Computed values

According to DFT-r2SCAN, Mn₂Ir₄AlSb in P4/mmm, no. 123 has a density of 14.60 g cm⁻³, an atomization energy per atom of 5.61 eV per atom and a density of states at the Fermi energy of 0.336 per eV per atom. According to DFT-r2SCAN, AgPbVO4 in P-1 has a density of 5.30 g cm⁻³, an energy relative to competing phases of 48 meV atom⁻¹ and an atomization energy per atom of 4.82 eV per atom.